rhombohedral Cs₄MgCl₆ [R3̄c, no. 167] / r2SCAN+rVV10 / formation energy per atom -2.3 eV/atom